Mo(110) with 0.9 I/nm² on the terrace, etch step *MoI + *I → MoI2(g) (the Mo is an adatom, and takes I from the terrace), in-plane supercell area: 1.12 nm2 by r2SCAN+rVV10 (remark: not checked against measurements; the open-shell product is less sure) → reaction energy to the separated products 6.81 eV, desorption energy of the volatile product 6.68 eV
reaction Ru(dmpd)* → Ru(CH3C(CH2)CC(CH2)CH3)* + H* on Ru(10-11), dmpd: 2,4-dimethylpentadienyl by RPBE//rev-vdW-DF2 (remark: this method puts whole depositions too far uphill) → reaction energy for separately adsorbed reactants and products 0.11 eV